Calculated properties

DD-r²SCAN predicts that Co(Al) in α-aluminum oxide (#167) (global-minimum configuration found for each charge state) (remark: not checked against measurements) has a lowest principal value of the force dipole tensor at defect charge q = 0 (positive when it dilates the crystal) of 0.9 eV, an intermediate eigenvalue of the elastic dipole tensor in charge state 0 (positive for lattice expansion) of 1.0 eV and a largest principal value of the elastic dipole tensor in charge state 0 (positive for lattice expansion) of 1.0 eV.

HSE06 predicts that a nearest-neighbor C(O)–C(O) pair in monoclinic zirconium dioxide (global-minimum configuration found for each charge state) (remark: not checked against measurements) has a lowest principal value of the force dipole tensor at defect charge q = 0 (positive when it dilates the crystal) of 2.3 eV, an intermediate eigenvalue of the elastic dipole tensor in charge state 0 (positive for lattice expansion) of 9.0 eV and a largest principal value of the elastic dipole tensor in charge state 0 (positive for lattice expansion) of 20.7 eV.

DD-r²SCAN predicts that Pd(Si) in diamond cubic silicon (#227) (global-minimum configuration found for each charge state) has a lowest principal value of the force dipole tensor at defect charge q = +1, Fermi level at the top of the valence band (positive when it dilates the crystal) of -4.2 eV, a middle eigenvalue of the elastic dipole tensor, charge state +1, EF at the valence band maximum (positive for lattice expansion) of -3.2 eV and a P1 in the +1 charge state for EF = Ev (elastic dipole principal values ordered P1 ≥ P2 ≥ P3, positive for dilatation of the crystal) of 5.2 eV.

HSE06 predicts that Ir(Si) in zinc-blende SiGe (ordered alloy, lowest-energy configuration for each charge state) (remark: not checked against measurements) has a lowest principal value of the force dipole tensor at defect charge q = 0 (positive when it dilates the crystal) of -3.1 eV, an intermediate eigenvalue of the elastic dipole tensor in charge state 0 (positive for lattice expansion) of -2.5 eV and a largest principal value of the elastic dipole tensor in charge state 0 (positive for lattice expansion) of 4.9 eV.

r2SCAN predicts that N(i) in 3C-silicon carbide (#216) (global-minimum configuration found for each charge state) (remark: not checked against measurements) has a lowest principal value of the force dipole tensor at defect charge q = +2, Fermi level at the top of the valence band (positive when it dilates the crystal) of 10.0 eV, a middle eigenvalue of the elastic dipole tensor, charge state +2, EF at the valence band maximum (positive for lattice expansion) of 12.0 eV and a P1 in the +2 charge state for EF = Ev (elastic dipole principal values ordered P1 ≥ P2 ≥ P3, positive for dilatation of the crystal) of 22.1 eV.

DD-r²SCAN predicts that a nearest-neighbor Vac(Zn)–Si(Zn) pair in wurtzite zinc oxide (global-minimum configuration found for each charge state) (remark: not checked against measurements) has a lowest principal value of the force dipole tensor at defect charge q = +1, Fermi level at the top of the valence band (positive when it dilates the crystal) of -1.7 eV, a middle eigenvalue of the elastic dipole tensor, charge state +1, EF at the valence band maximum (positive for lattice expansion) of -1.0 eV and a P1 in the +1 charge state for EF = Ev (elastic dipole principal values ordered P1 ≥ P2 ≥ P3, positive for dilatation of the crystal) of 2.8 eV.

DD-r²SCAN gives a nearest-neighbor F(i)–F(O) pair in IGZO (#10) (cation-ordered supercell, global-minimum configuration found per charge state) (remark: the supercell may bias an open shell's anisotropy; not checked against measurements) a lowest principal value of the force dipole tensor at defect charge q = +2, Fermi level at the top of the valence band (positive when it dilates the crystal) of 16.6 eV, a middle eigenvalue of the elastic dipole tensor, charge state +2, EF at the valence band maximum (positive for lattice expansion) of 19.0 eV and a P1 in the +2 charge state for EF = Ev (elastic dipole principal values ordered P1 ≥ P2 ≥ P3, positive for dilatation of the crystal) of 20.3 eV.

DD-r²SCAN gives N(Si) in β-silicon nitride (global-minimum configuration found for each charge state) (remark: not checked against measurements) a lowest principal value of the force dipole tensor at defect charge q = +1, Fermi level at the top of the valence band (positive when it dilates the crystal) of -19.9 eV, a middle eigenvalue of the elastic dipole tensor, charge state +1, EF at the valence band maximum (positive for lattice expansion) of -19.7 eV and a P1 in the +1 charge state for EF = Ev (elastic dipole principal values ordered P1 ≥ P2 ≥ P3, positive for dilatation of the crystal) of -16.4 eV.

RPBE predicts that a nearest-neighbor Vac(Ru)–Zn(Ru) pair in hcp ruthenium (#194) (ground-state configuration along the migration path) (remark: a rival form or path lies close; the same calculation in PBEsol missed its lab check) has an algebraically smallest eigenvalue of Pij, the elastic dipole tensor (positive if the crystal expands) of -7.1 eV, an intermediate principal elastic dipole component (sign convention: positive = expansive) of -7.0 eV and a highest principal component of the elastic dipole tensor, P_max (positive for expansion of the host) of -3.5 eV.

HSE06 gives F on O's site next to Si on La's site in hexagonal La2O3 (P-3m1) (in its lowest form at each charge) (remark: not checked against measurements) a lowest principal value of the force dipole tensor at defect charge q = 0 (positive when it dilates the crystal) of 0.3 eV, an intermediate eigenvalue of the elastic dipole tensor in charge state 0 (positive for lattice expansion) of 1.3 eV and a largest principal value of the elastic dipole tensor in charge state 0 (positive for lattice expansion) of 7.2 eV.

DD-r²SCAN predicts that a nearest-neighbor C(O)–C(O) pair in polar orthorhombic hafnia (#29) (global-minimum configuration found for each charge state) (remark: not checked against measurements) has a lowest principal value of the force dipole tensor at defect charge q = 0 (positive when it dilates the crystal) of -5.2 eV, an intermediate eigenvalue of the elastic dipole tensor in charge state 0 (positive for lattice expansion) of 11.3 eV and a largest principal value of the elastic dipole tensor in charge state 0 (positive for lattice expansion) of 24.8 eV.

r2SCAN predicts that interstitial P in CuAu-I ordered InGaAs2 (P-4m2) (an ordered alloy, in the lowest form on its migration path) (remark: a rival form or path lies close; not checked against measurements) has a lowest principal value of the force dipole tensor at defect charge q = +1, Fermi level at the top of the valence band (positive when it dilates the crystal) of 4.5 eV, a middle eigenvalue of the elastic dipole tensor, charge state +1, EF at the valence band maximum (positive for lattice expansion) of 9.2 eV and a P1 in the +1 charge state for EF = Ev (elastic dipole principal values ordered P1 ≥ P2 ≥ P3, positive for dilatation of the crystal) of 18.9 eV.

r2SCAN gives H(i) in cubic gallium arsenide (global-minimum configuration found for each charge state) a lowest principal value of the force dipole tensor at defect charge q = +1, Fermi level at the top of the valence band (positive when it dilates the crystal) of 4.6 eV, a middle eigenvalue of the elastic dipole tensor, charge state +1, EF at the valence band maximum (positive for lattice expansion) of 4.6 eV and a P1 in the +1 charge state for EF = Ev (elastic dipole principal values ordered P1 ≥ P2 ≥ P3, positive for dilatation of the crystal) of 8.5 eV.

HSE06 predicts that a nearest-neighbor Vac(Ga)–N(O) pair in beta-gallium(III) oxide (#12) (global-minimum configuration found for each charge state) (remark: the supercell may bias an open shell's anisotropy; not checked against measurements) has a lowest principal value of the force dipole tensor at defect charge q = +3, Fermi level at the top of the valence band (positive when it dilates the crystal) of -5.6 eV, a middle eigenvalue of the elastic dipole tensor, charge state +3, EF at the valence band maximum (positive for lattice expansion) of -1.8 eV and a P1 in the +3 charge state for EF = Ev (elastic dipole principal values ordered P1 ≥ P2 ≥ P3, positive for dilatation of the crystal) of 6.6 eV.

DD-r²SCAN predicts that a nearest-neighbor Vac(O)–N(O) pair in magnesium oxide (#225) (global-minimum configuration found for each charge state) (remark: the supercell may bias an open shell's anisotropy; not checked against measurements) has a lowest principal value of the force dipole tensor at defect charge q = 0 (positive when it dilates the crystal) of 5.1 eV, an intermediate eigenvalue of the elastic dipole tensor in charge state 0 (positive for lattice expansion) of 6.7 eV and a largest principal value of the elastic dipole tensor in charge state 0 (positive for lattice expansion) of 7.1 eV.

HSE06 gives F(i) in bixbyite indium(III) oxide (#206) (global-minimum configuration found for each charge state) (remark: the same atoms are lower as another defect; the supercell may bias an open shell's anisotropy; not checked against measurements) a lowest principal value of the force dipole tensor at defect charge q = +1, Fermi level at the top of the valence band (positive when it dilates the crystal) of 5.1 eV, a middle eigenvalue of the elastic dipole tensor, charge state +1, EF at the valence band maximum (positive for lattice expansion) of 10.8 eV and a P1 in the +1 charge state for EF = Ev (elastic dipole principal values ordered P1 ≥ P2 ≥ P3, positive for dilatation of the crystal) of 15.1 eV.

HSE06 predicts that Ti(In) in zinc-blende indium phosphide (global-minimum configuration found for each charge state) has a lowest principal value of the force dipole tensor at defect charge q = 0 (positive when it dilates the crystal) of -2.7 eV, an intermediate eigenvalue of the elastic dipole tensor in charge state 0 (positive for lattice expansion) of -2.7 eV and a largest principal value of the elastic dipole tensor in charge state 0 (positive for lattice expansion) of -1.6 eV.

DD-r²SCAN gives Ni(Ge) in argutite (germania) (global-minimum configuration found for each charge state) (remark: not checked against measurements) a lowest principal value of the force dipole tensor at defect charge q = 0 (positive when it dilates the crystal) of -4.7 eV, an intermediate eigenvalue of the elastic dipole tensor in charge state 0 (positive for lattice expansion) of -3.4 eV and a largest principal value of the elastic dipole tensor in charge state 0 (positive for lattice expansion) of -2.5 eV.

PBEsol predicts that Al(i) in hafnon (hafnium silicate) (ground-state configuration along the migration path) (remark: not checked against measurements) has a lowest principal value of the force dipole tensor at defect charge q = +3, Fermi level at the top of the valence band (positive when it dilates the crystal) of 7.1 eV, a middle eigenvalue of the elastic dipole tensor, charge state +3, EF at the valence band maximum (positive for lattice expansion) of 11.0 eV and a P1 in the +3 charge state for EF = Ev (elastic dipole principal values ordered P1 ≥ P2 ≥ P3, positive for dilatation of the crystal) of 18.9 eV.

HSEsol gives Zn(Sn) in tetragonal rutile tin dioxide (global-minimum configuration found for each charge state) (remark: the supercell may bias an open shell's anisotropy; not checked against measurements) a lowest principal value of the force dipole tensor at defect charge q = -1, Fermi level at the top of the valence band (positive when it dilates the crystal) of 1.2 eV, a middle eigenvalue of the elastic dipole tensor, charge state -1, EF at the valence band maximum (positive for lattice expansion) of 1.2 eV and a P1 in the -1 charge state for EF = Ev (elastic dipole principal values ordered P1 ≥ P2 ≥ P3, positive for dilatation of the crystal) of 6.1 eV.

r2SCAN predicts that B on C's site next to N on C's site in C (Fd-3m) (in its lowest form at each charge) has a lowest principal value of the force dipole tensor at defect charge q = 0 (positive when it dilates the crystal) of 2.8 eV, an intermediate eigenvalue of the elastic dipole tensor in charge state 0 (positive for lattice expansion) of 3.4 eV and a largest principal value of the elastic dipole tensor in charge state 0 (positive for lattice expansion) of 3.4 eV.

HSEsol predicts that a nearest-neighbor H(i)–Cl(O) pair in copper(I) oxide (#224) (global-minimum configuration found for each charge state) (remark: the supercell may bias an open shell's anisotropy; not checked against measurements) has a lowest principal value of the force dipole tensor at defect charge q = -1, Fermi level at the top of the valence band (positive when it dilates the crystal) of -5.2 eV, a middle eigenvalue of the elastic dipole tensor, charge state -1, EF at the valence band maximum (positive for lattice expansion) of -1.6 eV and a P1 in the -1 charge state for EF = Ev (elastic dipole principal values ordered P1 ≥ P2 ≥ P3, positive for dilatation of the crystal) of 3.2 eV.

HSE06 predicts that Cl(i) in cubic yttria (#206) (ground-state configuration along the migration path) (remark: a rival form or path lies close; not checked against measurements) has a lowest principal value of the force dipole tensor at defect charge q = -1, Fermi level at the top of the valence band (positive when it dilates the crystal) of 9.0 eV, a middle eigenvalue of the elastic dipole tensor, charge state -1, EF at the valence band maximum (positive for lattice expansion) of 16.6 eV and a P1 in the -1 charge state for EF = Ev (elastic dipole principal values ordered P1 ≥ P2 ≥ P3, positive for dilatation of the crystal) of 27.0 eV.

r2SCAN predicts that Ru on Ti's site next to a vacancy of Ti in C54 TiSi2 (Fddd) (in the lowest form on its migration path) (remark: a rival form or path lies close; not checked against measurements) has an algebraically smallest eigenvalue of Pij, the elastic dipole tensor (positive if the crystal expands) of -12.9 eV, an intermediate principal elastic dipole component (sign convention: positive = expansive) of -9.2 eV and a highest principal component of the elastic dipole tensor, P_max (positive for expansion of the host) of -5.2 eV.